First-principles data

1. Li2CaTiO4 (I-42m): r2SCAN V/N 11.1 Å³ per atom
2. Zr<sub>2</sub>InN MAX phase: r2SCAN V/N 17.5 Å³ per atom
3. tetragonal HfZrN<sub>2</sub> (P4/mmm): r2SCAN V/N 11.8 Å³ per atom
4. rhombohedral Fe<sub>8</sub>Al<sub>3</sub> (R-3m): r2SCAN V/N 12.1 Å³ per atom